At the r2SCAN level, In$_3$GaAl$_4$N$_2$P$_6$ in Cm shows an average distance between each In atom and its closest neighbour of 2.222 angstrom and an average distance between each Ga atom and its closest neighbour of 2.074 angstrom.